DFT results

Be-Zr compound Be₁₇Zr₂ (space group R3̄m), neutral Zr vacancy, 38-atom cell by WC → electronic DOS in a window of about ±0.4 eV centered on the Fermi energy 0.184 states/eV per atom